Simulation summary

compound & space group & system & theory & average DOS within approximately ±0.2 eV of the Fermi level [states/eV per atom] \\
\hline
CuGaTe$_2$ & Pm, #6 & - & PBEsol+D3(BJ) & 0.049 \\
Rb$_2$KAs & P6$_3$/mmc, #194 & +1% biaxial strain in the (0001) plane & WC & 0.682 \\